Simulation summary

* BaLaBi in I4/mmm, tetragonal, (100) surface plane, 7.4 Å thick layer: DFT (PBEsol) electron work function 2.6 eV
* Ga5Al2P4As3 in R3m, rhombohedral: hybrid DFT (HSE06) computed largest energy gap near the Fermi level 1.972 eV, computed E_LUMO − E_HOMO 1.972 eV
* Hf3Nb3CoSb2 in P-62m, hexagonal: DFT (LDA) enthalpy of formation -0.4 eV per atom
* Nb5SiAs2 in I4/mcm, tetragonal, (100) surface plane, 10.0 Å thick layer: PET-MAD-S 1.6 (machine-learned potential) specific surface energy 1.9 J m-2
* TaMn2Co3 in Cmmm, orthorhombic, (010) surface plane, 6.2 Å thick layer: PBEsol+SOC mean density of states in a window of roughly ±0.2 eV centred on EF 0.893 states/eV per atom, maximum site-projected spin moment 3.422 μB, maximum on-site orbital magnetic moment (absolute value) 0.052 μB
* GaAl3N3As in P3m1, trigonal: PET-OMAD-S (machine-learned potential) enthalpy of formation -0.7 eV per atom
* Ni6InSn in P-6m2, hexagonal, neutral boron interstitial defect, 24-atom simulation cell: HSE12s mean density of states in a window of roughly ±0.4 eV centred on EF 0.364 states/eV per atom
* NbAuAl in P6_3/mmc, hexagonal, (11-20) surface plane, 4.4 Å thick layer: DFT (r2SCAN) specific surface energy 1.5 J m-2